Simulation summary

r2SCAN-D4//ωB97X-D3(BJ) gives the gas-phase dissociative electron attachment e⁻ + i-C3F7OCH3 → CH3OC(CF3)2⁻ + F (parent molecule: heptafluoroisopropyl methyl ether) (remark: not checked against measurements) an E_th (thermochemical, 0 K) of 2.55 eV. B2GP-PLYP-D3(BJ)//ωB97X-D3(BJ) gives the gas-phase ion-pair dissociation e⁻ + Si(SiH₃)F₃ → Si(SiH₃)F₂⁺ + F⁻ + e⁻ (remark: not checked against measurements) an E_th (thermochemical, 0 K) of 10.84 eV. r2SCAN-D4//ωB97X-D3(BJ) predicts that O₂CH⁻ formation from Ru(O₂CH)₂ by gas-phase DEA with loss of neutral Ru(O₂CH) (remark: not checked against measurements) has an E_th (thermochemical, 0 K) of 1.24 eV. r2SCAN-D4//ωB97X-D3(BJ) predicts that the gas-phase dissociative electron attachment e⁻ + ZrCp(NH2) → ZrCp + NH2⁻ (remark: not checked against measurements; a ground state's spin is unsure) has an E_th (thermochemical, 0 K) of 3.68 eV. B2GP-PLYP-D3(BJ)//ωB97X-D3(BJ) gives the OsI₂⁺ + I + 2e⁻ channel in electron ionization of gaseous OsI₃ (remark: not checked against measurements) an E_th (thermochemical, 0 K) of 10.84 eV. r2SCAN-D4//ωB97X-D3(BJ) predicts that the gas-phase dissociative ionization e⁻ + RhCp(cod) → Rh(cod)⁺ + Cp + 2 e⁻ (cod: 1,5-cyclooctadiene) (remark: not checked against measurements) has an E_th (thermochemical, 0 K) of 9.80 eV. ωB97M-V//ωB97X-D3(BJ) predicts that S–Cl bond cleavage on electron attachment to gas-phase SCl giving Cl⁻ and neutral S (remark: not checked against measurements) has an E_th (thermochemical, 0 K) of -0.57 eV. r2SCAN-D4//ωB97X-D3(BJ) predicts that the gas-phase dissociative electron attachment e⁻ + AlMe3(NCMe) → AlMe2(NCMe)⁻ + CH3 (NCMe: acetonitrile) (remark: not checked against measurements) has an E_th (thermochemical, 0 K) of 2.33 eV.